Calculated properties

formula  symmetry  system  method  remark  net magnetic moment of the vacancy supercell relative to the pristine supercell [Bohr magnetons]
ScTi2N3  C2/m  neutral missing nitrogen atom (v_N)  DFT (r2SCAN)  -  0.00
orthorhombic LaLuO3  -  neutral missing oxygen atom (v_O)  hybrid DFT (HSE06)  -  0.00
Rh2HfIn  I4/mmm  neutral missing indium atom (v_In)  DFT (r2SCAN)  -  0.00
layered antiperovskite Li7O2Br3  I4/mmm  neutral Li vacancy  DFT (r2SCAN)  -  1
KPt2In3  C2/m  neutral In vacancy  DFT (r2SCAN)  -  0.00
In2GeS  I-42d  neutral S vacancy  r²SCAN+rVV10  -  0.00
SrPdTl2  Cmcm  neutral missing strontium atom (v_Sr)  DFT (r2SCAN)  -  0.00
Fe4Ni5Zn  Pmmm  neutral missing nickel atom (v_Ni)  DFT (r2SCAN)  -  -0.29
CsAgTe2  C2/m  neutral missing silver atom (v_Ag)  DFT (r2SCAN)  -  0.00
TlBiSe2  R-3m  neutral Se vacancy  DFT (r2SCAN)  -  0.00
InAsSe3  R3m  neutral missing selenium atom (v_Se)  HSE06+D3  -  0.00
CuInI4  I-4  neutral missing iodine atom (v_I)  r²SCAN+rVV10  -  1
CaPbSe2  P4/mmm  neutral missing lead atom (v_Pb)  r²SCAN+rVV10  -  0.00
Cu2HgSiSe3S  Cm  neutral missing copper atom (v_Cu)  DFT (r2SCAN)  -  0.00
rhombohedral Al4C3  -  neutral missing aluminum atom (v_Al)  DFT (r2SCAN)  -  1.13
Bi3SbSe6  P2_1/m  neutral missing selenium atom (v_Se)  r²SCAN+D4  -  0.00
Zr3GeO8  I-42m  neutral missing oxygen atom (v_O)  DFT (r2SCAN)  -  0.00
Hf5O2N5  C2/m  neutral missing nitrogen atom (v_N)  DFT (r2SCAN)  -  0.00
ZrFeIr  Imma  neutral missing iron atom (v_Fe)  DFT (r2SCAN)  -  2.77
Fe6Ga  C2/m  neutral missing iron atom (v_Fe)  DFT (r2SCAN)  -  -1.97
spinel CoGa2O4  -  neutral missing oxygen atom (v_O)  DFT (r2SCAN)  -  0.00
GeS2  I-42d  neutral S vacancy  DFT (r2SCAN)  -  0.00
Hf3Zr2N4  C2/m  neutral N vacancy  DFT (r2SCAN)  -  0.00
Ba2Ga3Ge  Fmmm  neutral missing gallium atom (v_Ga)  r²SCAN+rVV10  -  0.00
MgZr(BO3)2  R-3  neutral missing oxygen atom (v_O)  DFT (r2SCAN)  -  0.00
Zn2SeS  R3m  neutral missing selenium atom (v_Se)  hybrid DFT (HSE06)  -  0.00
cubic SrRuO3  Pm-3m  neutral missing oxygen atom (v_O)  DFT (r2SCAN)  -  0.83
RbCuPdSe5  P2_1/m  neutral missing copper atom (v_Cu)  DFT (r2SCAN)  -  0.00
Sr4CaO5  I4/m  neutral missing calcium atom (v_Ca)  DFT (r2SCAN)  -  1.78
Zr3TaN4  Pm-3m  neutral missing nitrogen atom (v_N)  DFT (r2SCAN)  -  0.00
TbMgAg  P-62m  neutral missing silver atom (v_Ag)  DFT (r2SCAN)  4f moments left out  0.00
CaPbTe2  P4/mmm  neutral missing tellurium atom (v_Te)  r²SCAN+rVV10  -  0.00